{"formula": "ZrSiC2", "sg": "P-4m2", "xc": "SevenNet-0 (machine-learned potential)", "remark": "doubtful: it relaxed to a cell whose proportions differ from the given one's by over 8%", "lowest optical phonon frequency at Γ (imaginary shown as negative) [cm^-1]": 240.4}
{"formula": "Cu2ZnTiSe4", "sg": "I-42m", "xc": "PET-MAD-S 1.6 (machine-learned potential)", "lowest optical phonon frequency at Γ (imaginary shown as negative) [cm^-1]": 63.01}
{"formula": "Ir3PdGeSi3", "sg": "Pm", "xc": "SevenNet-l3i5 (machine-learned potential)", "lowest optical phonon frequency at Γ (imaginary shown as negative) [cm^-1]": 60.58}
{"formula": "GaAlPSb", "sg": "Pm", "xc": "MACE-MPA-0 (machine-learned potential)", "lowest optical phonon frequency at Γ (imaginary shown as negative) [cm^-1]": 58.18}
{"formula": "rock-salt hafnium monocarbide", "sg": "Fm-3m", "case": "-1% equibiaxial strain in (001)", "xc": "DFT-PBEsol", "lowest optical phonon frequency at Γ (imaginary shown as negative) [cm^-1]": 435.1}
{"formula": "AlGaAsSb", "sg": "R3m", "case": "+1.6% equibiaxial strain in (0001)", "xc": "DFT-PBEsol", "lowest optical phonon frequency at Γ (imaginary shown as negative) [cm^-1]": 49.16}
{"formula": "ordered Sn0.5Ge0.5O2", "sg": "I-4m2", "case": "uniaxial [001] strain of -1.2%", "xc": "PET-OMAD-S (machine-learned potential)", "lowest optical phonon frequency at Γ (imaginary shown as negative) [cm^-1]": 140.0}
{"formula": "GeCSi10", "sg": "Cm", "case": "+3.38% [010]/[001] shear strain", "xc": "DFT (r2SCAN)", "lowest optical phonon frequency at Γ (imaginary shown as negative) [cm^-1]": 111.2}
{"formula": "SiO2 (silicon dioxide)", "sg": "P6522", "case": "[0001] axis strained by +1.5%, remaining dimensions unchanged", "xc": "DFT-PBEsol", "lowest optical phonon frequency at Γ (imaginary shown as negative) [cm^-1]": 19.86, "ε∞ (isotropic average)": 2.007, "long-wavelength refractive index n∞ averaged over polarisation directions": 1.417, "refractive index difference ne − no": 0.010, "experiment": "unstrained SiO2 (amorphous): electronic permittivity 2.15 (high-frequency dielectric constant), refractive index 1.458 (visible); unstrained SiO2 (quartz, P3121): size of the birefringence 0.009 (approximate value)"}
{"formula": "Pd8CoFe3", "sg": "P2/m", "xc": "PET-OMat-S (machine-learned potential)", "lowest optical phonon frequency at Γ (imaginary shown as negative) [cm^-1]": 67.24}
{"formula": "NbTa2P3", "sg": "P-6m2", "xc": "PET-OMAD-S (machine-learned potential)", "lowest optical phonon frequency at Γ (imaginary shown as negative) [cm^-1]": 120.9}
{"formula": "Sr2ZnWO6", "sg": "Fm-3m", "case": "at 4 GPa", "xc": "PET-OMat-S (machine-learned potential)", "lowest optical phonon frequency at Γ (imaginary shown as negative) [cm^-1]": -142.2}
{"formula": "MgSiN2 (magnesium silicon nitride)", "sg": "R3m", "case": "+3% equibiaxial strain in (0001)", "xc": "DFT-PBE", "lowest optical phonon frequency at Γ (imaginary shown as negative) [cm^-1]": 212.6}
{"formula": "ordered In0.5Ga0.5S", "sg": "P-6m2", "case": "+3% equibiaxial strain in (0001)", "xc": "optB88-vdW", "lowest optical phonon frequency at Γ (imaginary shown as negative) [cm^-1]": 48.86}
{"formula": "ordered Ta0.5Nb0.5P", "sg": "Imm2", "case": "-1.2% equibiaxial strain in (010)", "xc": "SevenNet-0 (machine-learned potential)", "lowest optical phonon frequency at Γ (imaginary shown as negative) [cm^-1]": 111.1}
{"formula": "MoTa2", "sg": "Fmmm", "xc": "DFT-PBEsol", "lowest optical phonon frequency at Γ (imaginary shown as negative) [cm^-1]": 103.5}
{"formula": "ordered MgS0.5Se0.5", "sg": "P3m1", "xc": "CHGNet 0.3.0+D3(BJ) (machine-learned potential)", "lowest optical phonon frequency at Γ (imaginary shown as negative) [cm^-1]": 22.98}
{"formula": "InCl (indium(I) chloride)", "sg": "Cmcm", "case": "[010] axis strained by +2.4%, remaining dimensions unchanged", "xc": "DFT-PBEsol", "lowest optical phonon frequency at Γ (imaginary shown as negative) [cm^-1]": 25.72}
{"formula": "HfPbLa2O6", "sg": "R-3", "xc": "r2SCAN+rVV10", "lowest optical phonon frequency at Γ (imaginary shown as negative) [cm^-1]": 71.83}
{"formula": "SnLi4H4", "sg": "I4/m", "xc": "SevenNet-l3i5 (machine-learned potential)", "remark": "doubtful: it relaxed to a cell whose proportions differ from the given one's by over 8%", "lowest optical phonon frequency at Γ (imaginary shown as negative) [cm^-1]": 119.6}
{"formula": "NbSSe", "sg": "P63mc", "xc": "PBE+D3(BJ)", "lowest optical phonon frequency at Γ (imaginary shown as negative) [cm^-1]": 18.87}
{"formula": "PdPtSi2", "sg": "Pmn21", "xc": "MACE-MPA-0 (machine-learned potential)", "lowest optical phonon frequency at Γ (imaginary shown as negative) [cm^-1]": 47.47}
{"formula": "Ga2InAs3", "sg": "P3m1", "case": "ε_biax = +1.6% in the (10-10) plane, all other strains zero", "xc": "GFN1-xTB (tight binding)", "lowest optical phonon frequency at Γ (imaginary shown as negative) [cm^-1]": 30.58}
{"formula": "ordered Hf0.25Zr0.75O2", "sg": "I-42m", "case": "P = 6 GPa", "xc": "SevenNet-l3i5+D3(BJ) (machine-learned potential)", "lowest optical phonon frequency at Γ (imaginary shown as negative) [cm^-1]": 92.85}
{"formula": "AlCuNBr", "sg": "I212121", "xc": "PET-MAD-S 1.6 (machine-learned potential)", "lowest optical phonon frequency at Γ (imaginary shown as negative) [cm^-1]": 79.29}
{"formula": "ordered Ge0.125Si0.875", "sg": "Amm2", "case": "uniaxial [001] strain of +0.5%", "xc": "Tersoff (force field)", "lowest optical phonon frequency at Γ (imaginary shown as negative) [cm^-1]": 136.8}
{"formula": "Ag3SiP7", "sg": "P21/m", "xc": "PET-OMat-S (machine-learned potential)", "lowest optical phonon frequency at Γ (imaginary shown as negative) [cm^-1]": 54.43}
{"formula": "AlGaPAs", "sg": "P3m1", "case": "+1% equibiaxial strain in (0001)", "xc": "DFT-PBEsol", "lowest optical phonon frequency at Γ (imaginary shown as negative) [cm^-1]": 54.00}
{"formula": "BaLuO2I", "sg": "Cmcm", "xc": "SevenNet-0 (machine-learned potential)", "lowest optical phonon frequency at Γ (imaginary shown as negative) [cm^-1]": 31.47}
{"formula": "AlB2-type ZrB2", "sg": "P6/mmm", "case": "+3.6% uniaxial strain along [11-20]", "xc": "PET-OMat-S (machine-learned potential)", "lowest optical phonon frequency at Γ (imaginary shown as negative) [cm^-1]": 425.7}
{"formula": "AgLiCl2", "sg": "P4/mmm", "xc": "PET-OMat-S (machine-learned potential)", "lowest optical phonon frequency at Γ (imaginary shown as negative) [cm^-1]": -139.7}
{"formula": "ordered AlSe0.75S0.25", "sg": "P3m1", "case": "-0.8% equibiaxial strain in (0001)", "xc": "PBE+D3(BJ)", "lowest optical phonon frequency at Γ (imaginary shown as negative) [cm^-1]": 21.54, "ε∞ (isotropic average)": 6.668, "long-wavelength refractive index n∞ averaged over polarisation directions": 2.582, "refractive index difference ne − no": -0.326}